Simulation summary

Crystal; Space group; System; Functional; Remark; Result
adsorbate-free W(110); -; etch step NF3(g) → F (on 1 W) + NF2 (on 1 W) (NF3 breaking its N-F bond), 1.13 nm² cell; r2SCAN+rVV10; not checked against measurements; "adsorption energy before reaction (negative if bound) -0.52 eV; reaction energy referenced to the separated reactants -4.17 eV"
6-atom Mo nanocluster on a bare rutile TiO2(110) support; -; unreacted with the surface; r2SCAN+rVV10; "this method missed its lab check; the program warned about an electronic state; depends on the slab's thickness"; energy of the heaped or upright form less the flat-lying form -1.30 eV
cubic Pd3SrO4; Pm-3n; r2SCAN structure; LAK + Boltzmann transport with a constant relaxation time; "the same calculation in r2SCAN missed its lab check on Hall coefficients for a constant mean free path; it has a gap, or nearly one, in some functional, so may be no metal"; ordinary RH at 295 K (low-field limit, negative if electron-like) 35.2 ×10⁻¹⁰ m³/C
gas-phase reaction TiCl3(NSi2H6) → TiCl3 + NSi2H6; -; NSi2H6: disilylamido; CCSD(T)//PBE0-D3(BJ); not checked against measurements; bond dissociation enthalpy at 298 K 384.4 kJ/mol
clean (110) surface of Mo; -; reaction SiH4 → SiH3* + H* (dissociative adsorption), 1.12 nm² cell; RPBE//r2SCAN+rVV10; r2SCAN+rVV10 missed its lab check on barriers; "transition-state energy relative to the adsorbed state 0.01 eV; ETS relative to separated reactants -1.81 eV; backward reaction barrier 0.33 eV"
interstitial hydrogen in amorphous indium gallium zinc oxide (In:Ga:Zn = 2:1:1); -; 171-atom sample no. 7, Fermi level at the conduction band minimum, against ½H2; DD-PBE0; "a learned potential made the glass; the activation energy is too high, to judge by measurements"; formation plus migration energy for long-range diffusion, from the lowest-energy site, charge state +1 0.44 eV
bare amorphous InGaZnO4; -; "C atom (bonded to 3 H and C; one of 2 alike) of intact adsorbed ZnEt2, coverage 0.86 per nm²"; HSE06 ΔSCF on r2SCAN+rVV10 geometries; "not checked against measurements; one small patch, and a learned potential made the glass; at best metastable, as a reacted form is lower"; core-level C 1s binding-energy shift (relative to C bonded to 3 H and C in gaseous ZnEt2) -0.18 eV
loss of one H atom from adsorbed CHOH to the surface, forming HCO* and H*, on Al-terminated Al3Ta(110); -; -; r2SCAN+rVV10//rev-vdW-DF2; the same calculation in rev-vdW-DF2 missed its lab check; activation energy from the adsorbed reactant 1.01 eV
the aqueous equilibrium [Ag(H2O)5]⁺ + C2H4NO2⁻ ⇌ [Ag(C2H4NO2)(H2O)3] + 2 H2O; -; ligand, in any protonation state: glycinate; ωB97M-V/C-PCM//B3LYP-D4 with no outer waters; "the same calculation in ωB97M-V/SMD missed its lab check; a structure keeps a stray imaginary mode"; log10 of the association constant at 25 °C 8.4
a-SiO2 slab with 4.1 surface OH per nm²; -; "bis(cyclopentadienyl)ruthenium adsorbed on a full inhibitor layer of bis(dimethylamino)dimethylsilane (bound by SiMe2(NMe2)2 + H* → SiC4H12N* + C2H7N; 2.1 per nm²), less one molecule per cell,, 1.45 nm² cell"; HSE06-D3(BJ)//r2SCAN+rVV10; "not checked against measurements; one patch of a glass that a learned potential made; the reference layer relaxed to a lower form; the slab has a lower form"; molecular ΔE_ads (negative for binding) -0.80 eV
β-Si3N4; -; P(N), 6h N site, neutral, P relaxed off the site, 1e20 defects/cm³, 300 K, relaxation-time approximation; HSE06 (partly with r2SCAN force constants) + T-matrix and Boltzmann transport; "the same calculation in r2SCAN missed its lab check; may not be converged in the phonon mesh; this method makes the pure crystal's conductivity far too high"; "frequency at which the cumulative κL reaches 50% of its total 3.2 THz; phonon mean-free-path threshold below which 50% of heat conduction occurs 350 nm"
B2 RuSc; Pm-3m; -; r2SCAN + Boltzmann transport; this method missed its lab check; "electron-phonon resistivity ρe-ph at T = 295 K 6.70 micro-ohm cm; electron-phonon resistivity ρe-ph at T = 373 K 8.68 micro-ohm cm; electron-phonon resistivity ρe-ph at T = 673 K 16.0 micro-ohm cm"
Ga-Zn-O in the amorphous phase (Ga:Zn at. ratio 1:5); -; "Ga atom (neighbours O at 1.85, 1.86 and 1.88 Å; nearest metal Zn at 2.89 Å; 1.75 Å from the defect) with the most spin in its sphere at an O vacancy holding one H (charge 0; as H on metal; the missing O was bonded to 1 Ga and 3 Zn; nearest metals Ga at 1.7 Å, Zn at 2.1 Å, Zn at 2.1 Å, Zn at 2.5 Å and Ga at 3.2 Å)"; LAK on r2SCAN geometries; "not checked against measurements; a learned potential made the glass; the isotropic part lacks core polarization; this form is never the stable one in HSE06"; "isotropic ⁶⁹Ga hyperfine interaction A_iso 2250 MHz; smallest-magnitude principal value of the ⁶⁹Ga hyperfine tensor 2172 MHz; ⁶⁹Ga hyperfine coupling Ayy (intermediate-magnitude principal value) 2173 MHz; largest-magnitude principal component of the gallium-69 hyperfine interaction 2405 MHz"
gaseous Mg(O2CH)2; -; name: bis(formato)magnesium; r2SCAN-D4//ωB97X-D3(BJ); not checked against measurements; adiabatic IP (cation undergoes rearrangement) 10.34 eV
isolated Ti atom on substrate-free 1H-WSe2 single layer with a same-side Se vacancy pair on nearest-neighbour sites of the upper face; -; where it lands from above, in a periodic sheet of 79 atoms; HSE06+rVV10 on r2SCAN+rVV10 geometries; -; "E_HOMO vs. vacuum level on the side with the atom -5.30 eV; LUMO energy relative to the vacuum level on the atom's side -3.80 eV"
gaseous AsH2; -; name: arsenic dihydride; ωB97M-V without VV10//ωB97X-D3(BJ); -; molecular dipole moment 0.13 D
an extra Co atom in fluorosilicate glass (SiOF) with 7% F; -; Fermi level at mid-gap; r2SCAN+rVV10 on r2SCAN geometries; "not checked against measurements; the glass is a bond-switching model"; thermodynamically stable charge state 1 e
layered hexagonal (held flat) ZnO with Mg on 33.3% of the cation sites; -; clamped to the wurtzite phase's (0001) plane at 0% biaxial strain, one quasi-random Zn32Mg16O48 cell; DFT-r2SCAN; not checked against measurements; "a-axis lattice parameter 3.247 Å; lattice parameter c 4.716 Å"
dissociative ionization of gaseous CClI3 into CClI2 + I⁺ + 2 e⁻ by electron impact; -; -; CCSD(T)//ωB97X-D3(BJ); -; thermochemical reaction threshold ΔE(0 K) 11.83 eV
the gas-phase ion-pair formation e⁻ + TiCl3(O2CH) → TiCl2(O2CH)⁺ + Cl⁻ + e⁻; -; -; r2SCAN-D4//ωB97X-D3(BJ); not checked against measurements; thermochemical reaction threshold ΔE(0 K) 8.00 eV
H-terminated Si(100)-(2×1) (one H per dimer atom); -; "band of the Ru-C stretch of CH bonded to two C and Ru (mixed with the motion of the slab's own bonds; Ru-Si stretch of Si bonded to Ru and four Si; the lower in wavenumber of 2 such; one mode per cell) at the reacting site after the step Si-H* + RuCp2 → Si-Ru(C5H5)* + CpH, 1.2 nm² cell"; r2SCAN+rVV10; "not checked against measurements; this method's intensities are noisy on Si and Ge, and weak ones by twofold or more; the product may have lower forms; less sure, as it couples to atoms that were held"; IR band intensity per simulation cell (electric field along the surface normal) 1.2 km/mol
the gas-phase dissociation ZrHCl2⁺ → ZrHCl + Cl⁺; -; -; ωB97M-V//ωB97X-D3(BJ); not checked against measurements; fragmentation energy at 0 K 10.67 eV
amorphous In-Ga-Zn oxide (In:Ga:Zn = 1:1:2); -; O atom (bonded to 2 In and 1 Zn at 1.91 to 2.07 Å), defect-free, quenched sample 6; DFT-r2SCAN; "such values missed their lab check; a learned potential made the glass"; "oxygen-17 quadrupolar coupling C_Q 3.26 MHz; EFG asymmetry parameter η 0.66"
post-reactive complex for MoO2Br2 + SiH(NH2)3 → MoH(O)2Br + SiBr(NH2)3 (gas phase); -; "singlet; second reactant: a molecular model of a hydride on nitride; surface modeled: silicon nitride"; ωB97X-D3(BJ); -; "Si–Br distance (bond formed in the reaction) 2.20 Å; Mayer bond order of the Si–Br bond formed in the reaction 1.20"